Simulation summary

According to PET-OMAD-S (machine-learned potential), In4PAsBi2 (Amm2, no. 38) has an incompressibility of 45 GPa.

At the PBEsol level, Ag substituting for Cu in 2H-CuAlO2 (P63/mmc) (1 in 8) shows a substitutional energy of 0.6 eV.

According to HSE06, Zr4Zn2ON (Amm2, no. 38) has a cell volume per atom of 15 Å^3/atom.

According to HSE12s, a neutral Vac_Cr center (next to 8 V) in V3Cr5 (P4/mmm, no. 123) (supercell of 32 atoms) has an average DOS within approximately ±0.4 eV of the Fermi level of 0.572 states/eV per atom.

At the r²SCAN level, an Ag2Cu3In(010) slab (Cm, no. 8) (slab thickness = 7.6 Å) shows an electron work function of 4.2 eV.

According to PBEsol, Nb6WRh (I4/mmm, no. 139) (remark: without LO-TO splitting) has a highest phonon wavenumber at q = 0 (without LO–TO splitting) of 245 cm⁻¹.

At the r2SCAN+SOC level, the (100) surface of Zr3Se2 (I4/mmm) (3.7 Å film) shows an average DOS within approximately ±0.2 eV of the Fermi level of 1.561 states/eV per atom.

At the LDA level, a Cr_Ge center in chalcopyrite zinc germanium arsenide (I-42d, no. 122) (sublattice concentration 1/8) (remark: doubtful: it includes the strain energy of another functional's geometry) shows a substitutional energy of 1.6 eV.

According to optB88-vdW, a Te_Bi center in K2Ca2SbBi (P4mm, no. 99) (sublattice concentration 1/4) (remark: doubtful: the moment doesn't fit the electron count, so bands are partly filled on this k-mesh) has a total magnetic moment per cell of 0.667 μB and a largest on-site spin moment of 0.062 μB.

According to HSE12s, a Rh2Ni3(001) slab (Immm, no. 71) (slab thickness = 12.8 Å) (remark: doubtful: the cells may be in different spin or electronic states, so their differences needn't come from the stated change) has a net spin moment of 1.1 Bohr magnetons per atom.

According to HSE06, CaZr2Ir2 (Fmmm) has a theoretical Eg of 0.0 eV.

At the PBEsol level, a Sb_Ge center (site 5 of 8) in Sn3Si5Ge8 (R3m, no. 160) (sublattice concentration 1/24) (remark: doubtful: it relaxed to a cell whose proportions differ from the given one's by over 8%) shows a substitutional energy of 0.7 eV.